DFT results

inward transport of atomic nitrogen at the RuAl (100) facet terminated by aluminum, 1.4 N atoms/nm², from the lowest-energy site within 2.15 Å below the surface to the lowest-energy site at a depth of 2.15–4.3 Å by RPBE + harmonic transition-state theory on rescaled rev-vdW-DF2 geometries and vibrations (remark: not checked against measurements) -> decadic logarithm of the 200 °C rate coefficient in s⁻¹ -4.6, decadic logarithm of the 300 °C rate coefficient in s⁻¹ -1.4, decadic logarithm of the 400 °C rate coefficient in s⁻¹ 0.7
gas-phase reaction Y(vinyl)3 → Y(vinyl)2 + vinyl by CCSD(T)//PBE0-D3(BJ) (remark: not checked against measurements) -> bond dissociation enthalpy (BDE) at 298 K 345.4 kJ mol⁻¹
Si(110) surface covered with adsorbed hydrogen, reaction Cl(g) + H* → HCl(g) (abstraction by a radical) at a surface Si atom, surface supercell of 1.25 nm² by RPBE//r²SCAN+rVV10 (remark: r2SCAN+rVV10 missed its lab check on barriers; no saddle was found) -> overall barrier height, largest energy difference between any state and a later, higher one, counting desorption 0.02 eV
bare Pt(111), HfCl4 adsorbed, 1.07 nm² cell by RPBE//r²SCAN+rVV10 (remark: not checked against measurements; its electronic state is in doubt) -> E_ads of the molecule (negative = bound) 0.28 eV
Si_Hf in free-standing monolayer 1T-HfS2 by r²SCAN+rVV10 (remark: such values missed their lab check) -> transition level ε(0/-1) measured from the VBM 1.52 eV, transition level ε(0/-1) measured down from the CBM 0.10 eV, ε(0/-1) vs. vacuum -5.19 eV, transition level ε(-1/-2) measured from the VBM 1.97 eV, transition level ε(-1/-2) measured down from the CBM -0.35 eV, ε(-1/-2) vs. vacuum -4.74 eV
NbAl3 (space group I4/mmm), titanium incorporated on the niobium sublattice (Ti_Nb), TiAl3 prototype, Pearson symbol tI8 by r²SCAN -> ΔV_rel, 256-site supercell -0.3 Å³, d_min(defect–Al) 2.69 Å, Bader charge on the Ti point-defect atom 0.82 e
low quartz (SiO2), cadmium incorporated on the silicon sublattice (Cd_Si), net magnetization 4 μB (q = +2), 3 μB (q = +1), metastable geometry for q = +1 by HSE (remark: the same atoms are lower as another defect; the spin is unsure; such energies were too low in their lab check) -> classical (Franck-Condon) emission energy for radiative electron capture at charge +2 6.61 eV, vertical optical transition energy for hole ionization at q = +2 1.22 eV
otherwise H-passivated (110) surface of Si, band of the antisymmetric Si-Cl stretch of Cl bonded to Si (2 modes per cell) at the reacting site after the step SiHCl3(g) → SiCl3* + H* (at two bonded surface atoms (bare Si and bare Si)), simulation cell of 1.3 nm² by GGA-PBEsol (remark: not checked against measurements; the product may have lower forms) -> surface-normal component of the infrared intensity per cell 0.3 km/mol
gaseous BEt3 by PBE0-D3(BJ) -> molecular dipole 0.01 D, HOMO eigenvalue -7.89 eV, calculated ε_LUMO − ε_HOMO 7.68 eV, ZPE 523.2 kJ mol⁻¹, absolute entropy at 298 K (standard state) 398 J/(mol K), harmonic frequency of the strongest IR band 3110 cm⁻¹
O_ad on Cp/Ru(0001) with a Cp surface density of 1.9 nm⁻², A = 1.59 nm² by rev-vdW-DF2 -> net atoms-in-molecules (AIM) charge of the adsorbate -0.89 e, adsorption-induced work function change 0.02 eV, upper end of the adsorbate's harmonic vibrational spectrum 457 cm⁻¹
CoSi2, {100}-microfaceted close-packed step (A step) on the (111) surface, CaF₂ structure, non-reconstructed, from vicinal (112) with monolayer steps separated by 8.7 Å terraces, complete Si–Co–Si sandwich on top, step-edge termination with the third lowest PBEsol energy midway between the Si-rich and Co-rich limits, fewest neighbors on Co (4), 1 fewer Si per edge repeat than bulk and terraces account for by GGA-PBEsol (remark: the same calculation in r2SCAN+rVV10 missed its lab check) -> step-edge formation energy per repeat (Δμ at the centre of the window between the elemental limits) 1537 meV, step energy per unit length at chemical potentials midway between the pure-element limits 409.0 meV/Å, E_step per period (Co-rich, μ_Co = μ of pure Co) 1099 meV, E_step per period (Si-rich, μ_Si = μ of pure Si) 1974 meV
a-In-Ga-Zn-O (In:Ga:Zn = 2:1:1) containing an H_i defect, average over 5 sites with 2 In around the site by HSE (remark: a learned potential made the glass; not checked against measurements; in r2SCAN it would probably ionise first at some sites) -> ΔE‡ of the lowest-barrier H hop among metals, defect charge -1 0.67 eV
non-crystalline SiOCN with 11 atom % H (represented by Si40O40N18C10H14), reaction Si-O + NH3 → Si-NH2 + H-O of one molecule with one Si-O bond, at one 1.65 Å bond picked for a low transition state and for a low product, with the attacked Si bonded to 2 O and 2 N, and the leaving O to 2 Si at an angle of 134° to the bond, before the molecule comes by r²SCAN+rVV10 (remark: the glass is a bond-switching model) -> QTAIM charge of the attacked Si center 3.18 e, partial charge (Bader) on the leaving O -1.63 e
atomic nitrogen incorporated interstitially just below the (110)-oriented Mo surface, 1.8 N atoms/nm², lowest-energy site 2.15–4.3 Å below the surface by BEEF-vdW on rescaled rev-vdW-DF2 geometries (remark: the same calculation in rev-vdW-DF2 missed its lab check on pure metals) -> energy change on absorbing one nitrogen atom from NH3 gas, leaving 3/2 H2 in the gas phase (negative if energy is released) 1.39 eV, relative energy vs. surface N 2.24 eV
rs-Al0.83Sc0.17N with 16.7 cation% Ga, fully relaxed Al32Sc8Ga8N48 supercell, one special quasi-random structure by GGA-PBEsol -> a 4.160 Å
MgCu4In (space group F-43m) by r²SCAN (remark: not checked against measurements) -> In p contribution to the projected density of states at the Fermi level 39 %
Si3Ge (P-4m2) with Sn on 4.17% of the Si sites (1.5×10²¹ cm⁻³), ordered alloy, periodic array of neutral dopants, site beside 2 Si and 2 Ge, at the undoped r2SCAN lattice, site symmetry mm2, no spin-orbit coupling by LAK on r²SCAN geometries (remark: not checked against measurements; another form is close in energy, and other methods may prefer it) -> energy of the conduction valley at 0.33 of the way from Γ to Z relative to the band edge (undoped host) 0.156 eV, change on doping in the energy of the conduction valley at 0.33 of the way from Γ to Z relative to the band edge 0.009 eV
CdTe (space group F-43m), 1/6[11-2](111) slip, glide-set plane, n-type with a carrier density of 2×10²⁰ cm^-3 by HSE06 on r²SCAN geometries (remark: not checked against measurements) -> γ_usf with in-plane atomic positions held fixed and relaxation along the plane normal 492 mJ/m², GSFE at full slip (normal relaxation only) 10.6 mJ/m²
bare (001) face of TiSi2 in the C54 structure (Strukturbericht notation), reaction MoOF4 → MoOF3* + F*, supercell area of 1.57 nm² by RPBE//r²SCAN+rVV10 (remark: not checked against measurements; its electronic state is in doubt; other bonds change too; the slab has a lower form) -> reaction energy to the adsorbed products, relative to the separated reactants -4.00 eV
H_i in a supercell of m-HfO2(010) between W(110) electrode slabs, within the electrode, d = 3.8 Å from interface 1, 9.4×10¹³ cm^-2 by GGA-PBEsol (remark: one site in one model; not checked against measurements) -> defect formation energy, E_F set by the metal electrode, μ from the total energy of the H2 molecule 0.57 eV
dissociation of adsorbed CH3CNHCH2 into adsorbed CH3CNHCH and H on Rh(111) by rev-vdW-DF2 (remark: this method missed its lab check) -> activation barrier relative to the adsorbed reactant 0.45 eV
gaseous AsMe2, name: dimethylarsenic by binary-encounter-Bethe (BEB) theory on Hartree-Fock orbitals with an ωB97M-V threshold (remark: not checked against measurements) -> 50 eV total electron ionisation (EI) cross-section 9.93 Å², 70 eV total electron ionisation (EI) cross-section 10.2 Å², 100 eV total electron ionisation (EI) cross-section 9.58 Å², 200 eV total electron ionisation (EI) cross-section 7.27 Å², 500 eV total electron ionisation (EI) cross-section 4.12 Å², 1000 eV total electron ionisation (EI) cross-section 2.46 Å²
gaseous Hf(OEt)3, name: triethoxohafnium by ωB97M-V//ωB97X-D3(BJ) -> E(cation, optimized) − E(cation, neutral geometry) -0.31 eV, change in anion energy upon geometry optimization from the neutral structure 0.00 eV
zinc-blende SiGe (space group F-43m), vacancy–phosphorus defect pair (V_Si–P_Ge), an ordered alloy, charge -1, spin 1, about C3v symmetry, nucleus: Si with 4 Ge at 2.40 to 2.41 Å, 6.23 Å from the atom with the most spin, mean of 6 alike by DD-PBE0 on HSE06 geometries (remark: the ground state is unsure; the isotropic part lacks core polarization) -> ²⁹Si a_iso -5.17 MHz, axial component b of the ²⁹Si hyperfine tensor (A∥ = a + 2b) -1.17 MHz
Ta(NtBu)(NEt2)3 adsorbed on amorphous Si3N4 with 4.3 NH2 and 4.3 NH per nm², coverage 0.43 per nm², intact by r²SCAN+rVV10 (remark: not checked against measurements; one small patch, and a learned potential made the glass; the surface is metastable, as it has a lower form) -> E_ads (negative for stable adsorption) -1.22 eV
the gas-phase oxidative addition Rh(acac) + H2O → RhH(acac)(OH), acac: acetylacetonate by ωB97X-D3(BJ) -> O–H interatomic distance for the bond undergoing reaction in the second reactant 0.96 Å, second-reactant Mayer bond order for the O–H bond that undergoes reaction 1.00, q(O) (Hirshfeld, second reactant) -0.33 e
CsCl-type PdCa (space group Pm-3m), r²SCAN geometry by PBEsol + Boltzmann transport with a constant mean free path (remark: the same calculation in r2SCAN missed its lab check) -> normal Hall coefficient at 295 K (low field, negative for n-type conduction) -1.15 ×10⁻¹⁰ m³/C
the gas-phase dissociation TeO2Br2 → TeOBr2 + O by CCSD(T)//ωB97X-D3(BJ) (remark: not checked against measurements) -> D_0 2.18 eV
amorphous Al2O3 with 7.2 OH/nm², reaction [C4H12NSi]* + Mo(MeCp)(CO)2(NO) → [C4H12NSi]Mo(MeCp)(CO)(NO)* + CO (Mo(MeCp)(CO)2(NO) = dicarbonyl(methylcyclopentadienyl)(nitrosyl)molybdenum) at a full inhibitor layer of bis(dimethylamino)dimethylsilane (bound by SiMe2(NMe2)2 + H* → SiC4H12N* + C2H7N; 1.8 per nm²), lateral cell area 1.11 nm², under 10 Pa of gas by transition-state theory on rev-vdW-DF2//r²SCAN+rVV10 (remark: not checked against measurements; an unconfirmed saddle; one patch of a glass that a learned potential made; the slab has a lower form; with estimated vibrations) -> base-10 logarithm of the per-site net rate in s⁻¹ at 150 °C, assuming no competing reactions -20.4, base-10 logarithm of the per-site net rate in s⁻¹ at 250 °C, assuming no competing reactions -17.1, base-10 logarithm of the per-site net rate in s⁻¹ at 350 °C, assuming no competing reactions -14.7
gaseous Zr(NEtMe), name: (ethylmethylamido)zirconium by ωB97M-V//ωB97X-D3(BJ) (remark: a ground state's spin is unsure) -> electronic energy of the quartet relative to the doublet 0.31 eV
gaseous AsClBr2, name: dibromochloroarsine by B2GP-PLYP-D3(BJ)//ωB97X-D3(BJ) (remark: not checked against measurements) -> AIE 9.89 eV, vertical electron affinity 0.49 eV, adiabatic electron affinity EA_ad 1.96 eV, negative-ion vertical detachment energy 3.81 eV
gaseous MoCp2⁺, quartet, cation of: bis(cyclopentadienyl)molybdenum by ωB97X-D3(BJ) -> distance from the molybdenum centre to a ligand carbon atom 2.321 Å, ∠(Cp_cent–Mo–Cp_cent) 179 deg